Task: estimate the DFT-PBEsol result for tin substituting for germanium in hexagonal Zr5Ge3 (P63/mcm) (1-in-12 replacement).
Answer: substitution energy E_sub 0.9 eV

Q: What does PET-OMat-S (machine-learned potential) give for bromine substituting for chlorine (3-fold site) in monoclinic BeCsCl3 (C2/m) (1-in-18 replacement)?
A: The substitution energy E_sub is 0.7 eV.

Q: What does MACE-MPA-0 (machine-learned potential) give for tin substituting for niobium in L21 AlCo2Nb (1-in-8 replacement)?
A: The substitution energy E_sub is 1.1 eV.

Task: estimate the r²SCAN+rVV10 result for tin substituting for aluminum in monoclinic AlCdAgTe3 (Cm) (1-in-6 replacement).
Answer: substitution energy E_sub 1.4 eV

Q: What does DFT-PBEsol give for nickel substituting for rhodium in tetragonal Rh2FeHf3 (P4/mmm) (1-in-8 replacement)?
A: The substitution energy E_sub is 0.9 eV.

Q: What does DFT-PBEsol give for boron substituting for carbon (site 1 of 3) in hexagonal Ag2CO3 (P-6) (1-in-6 replacement)?
A: The substitution energy E_sub is -2.1 eV.

Task: estimate the DFT-PBEsol result for zirconium substituting for scandium in tetragonal AgSc2Si2 (P4/mbm) (1-in-12 replacement).
Answer: substitution energy E_sub -0.1 eV

Task: estimate the DFT-r2SCAN result for cobalt substituting for nickel (4-fold site) in orthorhombic GaNi3Ca2Si4 (C222) (1-in-9 replacement).
Answer: substitution energy E_sub 0.6 eV